DFT results

Q: What does WC give for BaRuAs (space group #129) (+2% (001) biaxial strain, out-of-plane dimension fixed) (remark: doubtful: it relaxed to a cell whose proportions differ from the given one's by over 8%)?
A: The density of states within about 0.2 eV of the Fermi energy is 0.740 states/eV per atom, the strain energy per atom is 10.18 meV/atom and the mean in-plane stress σ_∥ (positive = tensile) is 2.941 GPa.

Q: What does TASK give for WRuIr2 (space group #119) (fixed WRuNi2 cell)?
A: The density of states within about 0.2 eV of the Fermi energy is 0.555 states/eV per atom and the Fermi-surface average of v_F is 6.168 10⁵ m/s.